## Cu₂O (dopant: Li, doping density: 10^15/cm³, growth: 600 °C at anion share 1)
HSE06 defect energies in mass-action equilibrium results
remark: an upper limit
base-10 logarithm of the compensating charge per cubic centimeter: 12

## GaSb, doped with 10^18.16 cm⁻³ Zn, grown at 425 °C with anion share 0.7
VASP (PBEsol) results
remark: an upper limit
base-10 logarithm of the compensating charge per cubic centimeter: 12

## WS₂ (dopant: Nb, doping density: 10^19.3/cm³, growth: 1100 °C at anion share 0.9)
VASP (PBEsol) results
remark: an upper limit
base-10 logarithm of the compensating charge per cubic centimeter: 12

## GaAs, doped with 10^16.4 cm⁻³ Be, grown at 600 °C with anion share 0.2 and 10^−1 bar of hydrogen, annealed at 400 °C
VASP (PBEsol with hybrid band edges) results
remark: an upper limit
base-10 logarithm of the compensating charge per cubic centimeter: 12

## MoS₂ (dopant: Nb, doping density: 10^19/cm³, growth: 700 °C at anion share 0.7)
HSE06 defect energies in mass action results
remark: an upper limit
base-10 logarithm of the compensating charge per cubic centimeter: 12

## CuInSe₂ doped to 10^18 cm⁻³ with magnesium and prepared at a growth temperature of 950 °C, a copper share of 1 and an anion share of 1
HSE (33% exact exchange) defect energies with mass action results
base-10 logarithm of the compensating charge per cubic centimeter: 18.18
log10 of the solubility limit in cm⁻³: 20.90
μ − μ_sat: -0.737 eV

## SnSe (dopant: Na, doping density: 10^18.25/cm³, growth: 320 °C at anion share 1)
Our DFT code (r2SCAN) results
remark: an upper limit
base-10 logarithm of the compensating charge per cubic centimeter: 12

## diamond (C), doped with 10^19.3 cm⁻³ B, grown at 1700 °C
Our DFT code (r2SCAN) results
remark: an upper limit
base-10 logarithm of the compensating charge per cubic centimeter: 12

## 4H-SiC crystal grown in hydrogen (10^−1 bar, 1200 °C, anion share 1) with Al incorporated at 10^17.8 cm⁻³ and then heat-treated at 1200 °C
HSE06 defect energies in mass action results
remark: hydrogen from H2 or its compound with the anion, whichever gives it the lower chemical potential; an upper limit
base-10 logarithm of the compensating charge per cubic centimeter: 12

## Si grown at 1050 °C and doped with In to 10^17.15 cm⁻³
HSE (25% exact exchange in Si, 33% in Ge) defect energies with mass action results
remark: an upper limit
base-10 logarithm of the compensating charge per cubic centimeter: 12

## BAs, doped with 10^19.43 cm⁻³ Be, grown at 700 °C with anion share 0.25
Our DFT code (r2SCAN) results
remark: an upper limit
base-10 logarithm of the compensating charge per cubic centimeter: 12

## ZnTe doped to 10^17.05 cm⁻³ with phosphorus, grown at 900 °C in 10^0 bar of hydrogen with the anion chemical potential a fraction 0.4 of the way from the anion-poor to the anion-rich limit, and subsequently annealed at 400 °C
Our DFT code (r2SCAN) results
remark: an upper limit
base-10 logarithm of the compensating charge per cubic centimeter: 12

## CuBr–CuI mixed crystal with 30% CuI and Li impurities at a density of 10^15 cm⁻³ (growth conditions: 200 °C, anion share 1)
HSE (33% exact exchange) defect energies in mass action results
remark: an upper limit
base-10 logarithm of the compensating charge per cubic centimeter: 12

## CdTe–ZnTe mixed crystal with 20% ZnTe and As impurities at a density of 10^17.4 cm⁻³ (growth conditions: 420 °C, anion share 0.2)
Our DFT code (r2SCAN) results
remark: an upper limit
base-10 logarithm of the compensating charge per cubic centimeter: 12

## 450 °C-annealed GaAs with a GaSb content of 40% and zinc doping of 10^19.18 cm⁻³ (growth conditions: 550 °C, anion share 0.5, 10^−1 bar hydrogen)
VASP (PBEsol) results
remark: an upper limit
base-10 logarithm of the compensating charge per cubic centimeter: 12

## SnSe, doped with 10^17 cm⁻³ Tl, grown at 300 °C with anion share 1
Our DFT code (r2SCAN) results
remark: an upper limit
base-10 logarithm of the compensating charge per cubic centimeter: 12

## BP doped to 10^16.3 cm⁻³ with silicon, grown at 1100 °C in 10^−3 bar of hydrogen with the anion chemical potential a fraction 1 of the way from the anion-poor to the anion-rich limit, and subsequently annealed at 1100 °C
VASP (PBEsol with hybrid band edges) results
base-10 logarithm of the compensating charge per cubic centimeter: 16.23
μ − μ_sat: -0.285 eV

## SnS (dopant: Na, doping density: 10^18/cm³, growth: 400 °C at anion share 1)
Our DFT code (r2SCAN) results
remark: an upper limit
base-10 logarithm of the compensating charge per cubic centimeter: 12

## 4H-SiC co-doped with Al (10^17.6 cm⁻³) and Ge (10^19.8 cm⁻³) and grown at 1400 °C with an anion share of 1
Our DFT code (r2SCAN) results
remark: an upper limit
base-10 logarithm of the compensating charge per cubic centimeter: 12

## WSe₂ (dopant: Nb, doping density: 10^20.7/cm³, growth: 1100 °C at anion share 0.5)
Our DFT code (r2SCAN) results
remark: an upper limit
base-10 logarithm of the compensating charge per cubic centimeter: 12

## CuAlS₂ grown in a hydrogen ambient (10^−2 bar, 950 °C, anion share 1, Cu share 1) with Zn at a doping level of 10^16 cm⁻³ and given a post-growth anneal at 400 °C
HSE (33% exact exchange) defect energies with mass action results
remark: hydrogen from H2 or its compound with the anion, whichever gives it the lower chemical potential
base-10 logarithm of the compensating charge per cubic centimeter: 17.29
μ − μ_sat: -1.07 eV

## CuAlO2, doped with 10^19.6 cm⁻³ Mg, grown at 350 °C with anion share 1 and copper share 1
Our DFT code (r2SCAN) results
remark: an upper limit
base-10 logarithm of the compensating charge per cubic centimeter: 12

## SiGe alloy (Ge fraction: 10%, dopant: Ga, doping level: 10^19.45/cm³, growth temperature: 425 °C)
Our DFT code (r2SCAN) results
remark: an upper limit
base-10 logarithm of the compensating charge per cubic centimeter: 12

## GaAs (dopant: Cd, doping density: 10^16/cm³, growth: 850 °C at anion share 0.35)
Our DFT code (r2SCAN) results
remark: an upper limit
base-10 logarithm of the compensating charge per cubic centimeter: 12